First-principles data

r2SCAN meta-GGA gives cubic CdPtTaLi (F-43m) a ΔHf of -0.34 eV atom⁻¹.
r2SCAN meta-GGA gives rhombohedral GaIn3Sc3N7 (R3m) (+1% biaxial (0001) strain at constant perpendicular cell length) (remark: without LO-TO splitting) a top zone-centre optical mode of 641 cm⁻¹.